Simulation summary

formula, space group, system, theory, remark, result
rutile TiO2, P42/mnm, "vacancy of Ti, charge 0, spin 1, about C1 symmetry, nucleus: O with 1 O at 1.21 Å, part of the defect and with the most spin", HSE06 hybrid DFT, the state is in doubt, isotropic ¹⁷O hyperfine constant A_iso -43.8 MHz; A_dip(¹⁷O) (A∥ = A_iso + 2A_dip) 50.0 MHz; ¹⁷O nuclear quadrupole coupling e²Qq/h -8.34 MHz; η_EFG 0.19; N↑ − N↓ in the atom's Voronoi cell 1.051 electrons; s-orbital spin population in the atom's PAW sphere 0.016 electrons
4H-SiC, P63mc, "interstitial C next to interstitial O, 4H polytype, charge +2, on the C site with 4 Si at 1.88 to 1.90 Å, atom: Si with 1 O at 1.67 Å and 3 C at 1.83 to 1.87 Å, 1.7 Å from the defect", HSE06 ΔSCF on r2SCAN geometries, such values missed their lab check; the frozen core may make Si's shifts 10 to 20% too large, Si 2p core-level shift relative to the same site in the perfect crystal 1.47 eV; Si 2p core-level binding energy shift relative to the average over Si sites in the perfect crystal 1.49 eV
N-decorated interface (7.1 N/nm²) between two (110)-oriented C11b MoSi2 crystals, -, "layers listed bottom to top, close-packed directions aligned", r2SCAN meta-GGA, an idealized interface, "q_Bader(N), interlayer average -2.24 e; smallest distance between an nitrogen atom and any silicon atom 1.72 angstrom; smallest distance between an nitrogen atom and any molybdenum atom 2.11 angstrom"
surface reaction cyclo[C(CCH2)CHCH(O)CHCHCH](ads) → cyclo[C(CCH)CHCH(O)CHCHCH](ads) + H(ads) on Mo(111), -, -, harmonic transition-state theory on rev-vdW-DF2, this method missed its lab check on barriers, base-10 logarithm of the forward reaction rate constant in s⁻¹ at 200 °C 10.7; base-10 logarithm of the forward reaction rate constant in s⁻¹ at 300 °C 11.2; base-10 logarithm of the forward reaction rate constant in s⁻¹ at 400 °C 11.5; log10 of the backward rate constant in site⁻¹ s⁻¹ at 300 °C and unit coverages 6.5
O at the Σ7 (111) twist grain boundary in fcc Cu, -, "interstitial segregant, 2.58 atoms/nm² of boundary", r2SCAN meta-GGA, the solute changed the boundary's structure, smallest distance between an oxygen atom and any copper atom 1.99 angstrom; net atomic charge of the O solute from Bader analysis -1.14 e; normal expansion relative to the clean grain boundary 0.12 angstrom
attack of OH⁻ on Si(OH)3-CH2SiH3 (a cluster representing SiC or SiCO) with Si–C cleavage in water, -, "3 additional explicit water molecules, 1 M etchant, associative mechanism", ωB97M-V/C-PCM//B3LYP-D4, this method missed its lab check, "Gibbs free energy of association of the separated reactants into the reactant complex at 25 °C -8.7 kJ mol⁻¹; ΔG‡(TS1) vs. separated reactants (Si–O formation, 25 °C) 41.3 kJ mol⁻¹; free energy ΔG of the reaction intermediate referenced to infinitely separated reactants (adduct, 25 °C) 26.0 kJ mol⁻¹; Gibbs free energy of TS2 (Si–C bond cleavage with H transfer) relative to the separated reactants at 25 °C 80.0 kJ mol⁻¹; Gibbs free energy change from the separated reactants to the product complex at 25 °C -90.6 kJ mol⁻¹"
adsorbate-free Ru(0001), -, "reaction MoO2Cl2 → MoOCl2* + O* (dissociative adsorption), 1.01 nm² supercell", r2SCAN+rVV10, the saddle covers only a later part of the step; the saddle may be that of another motion, transition-state interatomic distance of the Mo–O bond broken in the reaction 3.04 angstrom; lower bound on the magnitude of the imaginary frequency at the transition state 55 1/cm
hydrolysis of the Si–N bond in the silicon nitride cluster model SiF3-NH2 by water in aqueous solution, -, "pure water, 3 explicit water molecules added, via the associative pathway", ωB97M-V/C-PCM//B3LYP-D4, "this method missed its lab check; no saddle was found, so a constrained structure stands in for it", "ΔG‡(TS1) vs. separated reactants (Si–O formation, 25 °C) 29.2 kJ mol⁻¹"
clean C54 TiSi2(001) surface, -, "C atom (in C4F5; bonded to F and 2 C) of reacted octafluorocyclobutane (split into F (on Ti), C4F5 (on Ti) and 2 × F (on Si and Ti)), adsorbed at an areal density of 0.64/nm²", PBEsol ΔSCF on r2SCAN+rVV10 geometries, "not checked against measurements; the thin slab distorts; the surface is metastable, as it has a lower form; other products may be lower", "core-level C 1s binding-energy shift (relative to C bonded to 2 F and 2 C in gaseous C4F8, after adding the adsorbate-free surface's work function) -7.16 eV"
"hydroxylated ZrO2(-111) in the monoclinic phase, with 4.5 bridging OH/nm²", -, "full inhibitor layer of acetylacetone (enol) (bound by Hacac + OH* → C5H7O2* + H2O), 3.0 molecules per nm² in a 1.33 nm² surface cell", r2SCAN+rVV10, -, "widest opening diameter with the most weakly bound molecule removed 3.7 angstrom; A_vdW/A_surface, with A_vdW the area covered by the molecules' van der Waals spheres 0.89; maximum gap diameter, d_max 1.4 angstrom; average height of each molecule's highest atom above the surface 4.0 angstrom"
aqueous equilibrium [YF4(H2O)3]⁻ + F⁻ ⇌ [YF5(H2O)]²⁻ + 2 H2O, -, -, PBE0-D3(BJ)/SMD//B3LYP-D4 with no outer waters, the same calculation in ωB97M-V/SMD missed its lab check; the method's mean absolute error on like measurements is 8.8 log units, log10 of the association constant at 25 °C 13.1
perovskite (SrTiO3)_8 containing 1 substitutional Ca at Sr positions, -, "stress-free, space group P1, pseudocubic axes a ≤ b ≤ c, single domain at 0 K and fixed strain", DFT (PBEsol), "the same calculation in r2SCAN+rVV10 missed its lab check; functionals disagree on whether it's polar; seems to include a switch that may be irreversible; the cell is polar, so this may be a frozen ferroelectric's response; omits the quantum motion that keeps real SrTiO3 non-polar", "dielectric constant along c between fields of ±1 MV/cm 231; P(1 MV/cm) − P(0) along c in the stiffer sense 17.53 μC cm⁻²; energy storage density at 1 MV/cm in the stiffer direction along the c axis 6.26 J/cm³; field-induced polarisation along c at 1 MV/cm, softer sense 23.23 μC cm⁻²; c-axis energy storage density (ESD) at 1 MV/cm for the softer polarity 6.79 J/cm³"
the gas-phase dissociation WCp(CO)2(NO)⁺ → WCp(CO)(NO) + CO⁺, -, -, ωB97M-V//ωB97X-D3(BJ), not checked against measurements; a ground state's spin is unsure, dissociation energy at 0 K 9.27 eV
gaseous AlMe3(AsH3), -, -, PBE0-D3(BJ), -, Al-C internuclear separation (center-ligand) 1.973 angstrom; Al-As internuclear separation (center-ligand) 2.713 angstrom; IAO atomic charge at the Al center 0.98 e; Bader charge of the central Al atom 2.30 e
amorphous In-Ga-Zn-O (In:Ga:Zn = 1:1:2), -, "In atom (bonded to 5 O at 2.06 to 2.29 Å), no defects, quench #2", LAK on r2SCAN geometries, "such values missed their lab check, which had only other elements; a learned potential made the glass", ¹¹⁵In NQCC (C_Q) -187 MHz
"lanthanum–titanium co-doped tetragonal HfO2 (P42/nmc), on 12.5% and 6.25% of cation sites respectively, with 3.12% of O sites vacant as compensation", -, "zero stress, one Hf26La4Ti2O62 special quasirandom structure (SQS)", r2SCAN+rVV10, "not checked against measurements; the tetragonal cell is distorted, and is tetragonal only on average", computed band-gap energy (counting any defect levels) 3.53 eV